First-principles data

monoclinic CaN$_2$Cl$_2$ [C2/m, No. 12], ε$_{biax}$ = +2.4% in the (001) plane by HSE06+D3 => mean atomic volume 27.2 Å³/atom
trigonal Y$_3$PdAg$_2$ [P-3m1, No. 164] by PET-OMAD-S (machine-learned potential) => heat of formation -0.52 eV atom⁻¹